Simulation summary

Calculations on the band of the Si-H stretch of SiH bonded to three Si (3 modes per cell) at the reacting site after the step SiH2Cl2(g) → SiHCl2* + H* (at two neighbouring top atoms (bare Si and bare Si)) on (111)-oriented silicon with hydrogen surface termination outside the reaction site (cell covering 1.2 square nanometres) with GGA-PBEsol (remark: the product may have lower forms) yield a harmonic band position averaged over modes with intensities as weights of 2107 1/cm.
Calculations on the band of the torsion of OH bonded to Si (the higher in wavenumber of 2 such; one mode per cell) at the reacting site after the step O-Hf(C5H5)(NMe2)2* → O-HfH(C5H5)(NMe2)* + MeN=CH2 (earlier: HfCp(NMe2)3 binds at O-H and loses NMe2 as HNMe2) on α-cristobalite SiO2(101) surface with 4.9 single silanol groups per nm² (cell covering 1.6 square nanometres) with rev-vdW-DF2 (remark: such values missed their lab check in r2SCAN+rVV10; the product may have lower forms; less sure, as it couples to atoms that were held) yield a harmonic frequency of 560 1/cm.